Simulation summary

According to r2SCAN, an O atom (bonded to 2 In and 2 Zn; 2.96 Å from the defect) at an O vacancy (charge +2; the missing O was bonded to 2 In, 1 Ga and 1 Zn; nearest metals In at 2.3 Å, Zn at 2.4 Å, In at 2.4 Å, Ga at 2.7 Å and Zn at 3.2 Å) in amorphous InGaZnO4 cooled from the melt at 3 K/ps (remark: such values missed their lab check; a learned potential made the glass) has a ¹⁷O QCC (C_Q) of -2.74 MHz and an EFG tensor asymmetry of 0.54.